With PET-OMat-S (machine-learned potential), we obtain for PbHgS2 (Pmc21) a lowest ω_opt(Γ) (< 0 if imaginary) of 16.91 cm^-1.
Calculations on TiTaNbC3 (P-3m1) with DFT (PBEsol) yield a lowest ω_opt(Γ) (< 0 if imaginary) of 81.73 cm^-1, a ρ_ab (phonon-limited, 300 K) of 19.46 micro-ohm cm, a phonon-limited resistivity along the c axis at 300 K of 20.84 micro-ohm cm, an EPC constant λ of 0.581 and an electron mean free path at 300 K of 5.265 nm.
Calculations on Pt2S3Se (Pm) with r2SCAN+rVV10 yield a lowest ω_opt(Γ) (< 0 if imaginary) of 107.2 cm^-1.
With PET-OMat-S (machine-learned potential), we obtain for Sc2RuMg (P4/mmm) (at 1.5 gigapascals) a lowest ω_opt(Γ) (< 0 if imaginary) of 136.3 cm^-1.